Computed values

According to DFT-r2SCAN, TaPt<sub>6</sub>Al(112) surface (P4/mmm) has a surface energy of 1.9 J/m2.
At the r²SCAN+U level, Y<sub>15</sub>ScMo<sub>16</sub>O<sub>48</sub>(010) surface (Cm) shows a surface energy of 1.6 J/m2.
According to r²SCAN+rVV10, In<sub>5</sub>Bi<sub>3</sub>(301) surface (I4/mcm) has a surface energy of 0.5 J/m2.
At the DFT-r2SCAN level, the (011) surface of Ba7CaZn16O24 (Fmmm) shows a surface energy of 1.0 J/m2.
According to DFT-r2SCAN, Sr<sub>5</sub>Bi<sub>3</sub>O<sub>12</sub>(110) surface (P-1) has a surface energy of 0.9 J/m2.
According to DFT-r2SCAN, PdRhO<sub>2</sub> delafossite(11-23) surface has a surface energy of 1.6 J/m2.
At the DFT-r2SCAN level, the (0001) surface of CeTh3O8 (R-3m) shows a surface energy of 0.9 J/m2.
According to DFT-r2SCAN, the (210) surface of CaPtCd (Pnma) has a surface energy of 0.8 J/m2.
At the DFT-r2SCAN level, the (110) surface of CuCd2InS4 (I-42m) shows a surface energy of 0.5 J/m2.
According to r²SCAN+rVV10, ordered Mg<sub>0.5</sub>Zn<sub>0.5</sub>Se(100) surface (Pmn2<sub>1</sub>) has a surface energy of 0.6 J/m2.
According to r²SCAN+rVV10, RhAu<sub>8</sub>(301) surface (I4/mmm) has a surface energy of 1.3 J/m2.
At the DFT-r2SCAN level, BaMoSiO<sub>6</sub>(131) surface (Fddd) (remark: perhaps lowered by a distortion) shows a surface energy of 0.6 J/m2.